Calculated properties

yttrium platinum borocarbide (I4/mmm); PBEsol; cell volume per atom 12.6 Å3/atom
Rb2CsNbO4 (I-4); PBEsol; cell volume per atom 24.8 Å3/atom
Al2CuRu (P4/mmm); HSEsol; cell volume per atom 12.9 Å3/atom
AgBGeO4 (I-4); PBEsol; cell volume per atom 11.8 Å3/atom